DFT results

compound & system & functional & remark & E$_{B}$, positive when bound, relative to interstitial H 4.9 Å deep in amorphous InGa$_{3}$Zn$_{2}$O$_{8}$, E$_{F}$ at the centre of the amorphous InGa$_{3}$Zn$_{2}$O$_{8}$ gap [eV] \\
\hline
substitutional W on an Ga site with added H near the amorphous HfO$_{2}$/amorphous InGa$_{3}$Zn$_{2}$O$_{8}$ interface & 1.5 Å into the amorphous InGa3Zn2O8 from interface 1 & HSE06 & one site in one model; includes a wider rearrangement of the stack; binding against interstitial H probably comes from the glass's unlike sites, not an attraction; not checked against measurements & 0.45 \\